Simulation summary

compound & space group & system & functional & remark & result \\
\hline
NiCaN(001) & P4$_2$/mmc, no. 131 & no spin & r²SCAN & - & surface energy 1.4 J m-2 \\
Ba$_4$SbI$_5$ & Immm, no. 71 & - & HSE06 & - & calculated bandgap 2.0 eV \\
TiRh3H & Pm-3m & (111) surface & r²SCAN+rVV10 & - & surface energy 2.5 J m-2 \\
cubic GaN with 17% cubic AlN, doped with 10^16.5 cm⁻³ Mg, grown at 1400 °C with anion share 1 and 10^0 bar of hydrogen, annealed at 800 °C & - & - & VASP (PBEsol with hybrid band edges) & hydrogen from H2 or its compound with the anion, whichever gives it the lower chemical potential & acceptor transition level relative to the VBM 0.181 eV \\
Ni4SmSi & Cmmm & - & r²SCAN & - & ΔH$_f$ -0.6 eV atom⁻¹ \\
GaN: GaN with 2 Mg added, and 2 Ga and 1 N removed, in charge state −1, structure ea1c60 & - & - & our DFT code (PBEsol) & - & total energy change from the initial state -0.90 eV \\
SrBi2O6 & P-31m & (0001) surface & band alignment in G0W0 (on r²SCAN's bands) & - & ionisation energy of the most stable surface (G₀W₀) 6.77 eV; G0W0 electron affinity 3.65 eV \\
Ca5Pd2Bi & I4/mcm & - & LDA & - & theoretical density 4.90 g/cm³; density of states at the Fermi level 0.63 per eV per atom \\
B2 CsF & - & - & r²SCAN & - & calculated lowest direct bandgap 6.75 eV \\
CsAs$_4$O$_6$I & P6/mmm, no. 191 & - & HSE06 & - & calculated bandgap 3.5 eV \\
Pb$_2$Pt$_6$P(001) & I4/mmm, no. 139 & - & PET-MAD & - & E$_{ads}$(CH$_4$, molecular) (MLIP energies and geometries) -0.14 eV; MLIP energy of adjacent coadsorbed CH$_4$ fragments (MLIP-relaxed structures) 1.07 eV \\
Bi in −2% strained Si(001) in the presence of Cl (Δμ = −0.42 eV) & - & - & our DFT code (LDA) & - & E$_{surf}$ 0.772 J m-2; chemical potential Δμ at clearing -0.995 eV; surface stress (mean) 0.578 N/m; distance from a phase boundary 0.58 eV; ΔE (segregation) -1.90 eV \\
ZrGeTe & P4/nmm, no. 129 & no spin & r²SCAN+rVV10 & - & ΔH$_f$ -0.9 eV atom⁻¹ \\
SnS–SnSe alloy (50% SnSe) doped with Na to 10^19.1 cm⁻³ and grown at 450 °C at anion share 1 & - & - & our DFT code (r²SCAN) & - & base-10 logarithm of the hole concentration per cm³ 19.92; log₁₀(compensating charge density/cm⁻³) 12.89; log₁₀ solid solubility (cm⁻³) 20.34; thermodynamic supersaturation -0.286 eV \\
Sr2Al12H & Pm & no spin & r²SCAN & - & theoretical density 2.90 g/cm³; cohesion energy 3.36 eV atom⁻¹; density of states at the Fermi level 0.281 per eV per atom \\
450 °C-annealed GaSb with a GaAs content of 45% and zinc doping of 10^17.8 cm⁻³ (growth conditions: 450 °C, anion share 0.5, 10^−1 bar hydrogen) & - & - & VASP (PBEsol with hybrid band edges) & - & base-10 logarithm of the hole concentration per cm³ 17.75; thermodynamic supersaturation -0.553 eV \\
Hf2ReAl & Fm-3m & (331) surface & r²SCAN+rVV10 & - & work function φ 4.2 eV \\
Si-doped GaAs (4×10¹⁴ cm⁻³) under +0.15% strain & - & - & VASP (r²SCAN) & - & dopant ionisation energy 27.8 meV; ⟨r²⟩^(1/2) 3.74 nm; carrier freeze-out temperature 50.6 K \\
TaO$_5$As(100) & Pnma, no. 62 & - & r²SCAN & - & surface energy 1.1 J m-2 \\
Ti$_2$CaSrO$_6$ & Pmc2$_1$, no. 26 & - & r²SCAN & - & total magnetic moment per atom 0.0 μB/atom \\
Al$_2$Ni$_3$Ge & Cmcm, no. 63 & $\mathrm{H_{i}}$ center & r²SCAN & - & binding energy of a single interstitial H atom -0.92 eV; partial atomic volume of a single added H atom 3.8 Å³; net cell magnetic moment change ΔM for one added H atom 0.00 μB \\
HfGa$_2$I$_6$ & P2$_1$/c, no. 14 & - & r²SCAN+rVV10 & - & theoretical density 5.45 g/cm³; E$_{compound}$ − E$_{competing}$ phases 14 meV/atom; cohesion energy 3.11 eV atom⁻¹ \\
Sn$_2$CuRh$_3$ & Cmmm, no. 65 & - & PBEsol & - & total magnetic moment per atom 0.0 μB/atom \\
675 °C-annealed WS$_2$ with a MoS$_2$ content of 25% and niobium doping of 10^20.62 cm⁻³ (growth conditions: 800 °C, anion share 1, 10^−4 bar hydrogen) & - & - & our DFT code (r²SCAN) & hydrogen from H2 or its compound with the anion, whichever gives it the lower chemical potential; in holes, at the solubility limit & base-10 logarithm of the doping limit per cm³ 20.46 \\
Al2O3: α-Al2O3 with 1 Al and 1 H added, in charge state +2, structure 64d459 & - & - & r²SCAN & - & total energy change from the initial state -6.65 eV \\
Ga$_2$AsSb strained by −2% & - & - & golden rule on k·p from HSE with spin-orbit coupling, exact exchange interpolated by composition & - & radiative coefficient B 1.26 10⁻¹⁰ cm³/s \\
zinc zeolitic imidazolate framework with fluorine in the 2-position and hydrogen in the 4,5-positions & - & - & our DFT code (PBE-D4) & - & bulk modulus under hydrostatic strain 6.56 GPa; theoretical density 0.963 g/cm³ \\
Mg$_3$Pr & Fm$\bar{3}$m, no. 225 & - & r²SCAN (on a learned potential's structures, which DFT didn't relax again where its forces were small, with any size correction from that potential's own relaxations) & - & 3D migration barrier of interstitial H 0.43 eV \\
BiTlCl$_6$(100) & C2/m, no. 12 & - & r²SCAN+rVV10 & - & ionisation potential from a semi-local functional 7.80 eV; E$_{vac}$ − E$_{CBM}$ (semilocal DFT) 5.94 eV \\
Cu–Ta alloy (Ta content: 0.09%, crystallite size: 40 nm, grain boundary type: Σ5(100) twist) & - & - & PBE segregation energy in McLean's isotherm & - & solute content of the grain interiors 0.002 at% \\
CdI2-type GeI$_2$ & P$\bar{3}$m1, no. 164 & - & r²SCAN+D4 & - & total magnetic moment per atom 0.0 μB/atom \\
Sn$_2$Th & Cmcm, no. 63 & - & PBE & - & ΔH$_f$ -0.5 eV atom⁻¹ \\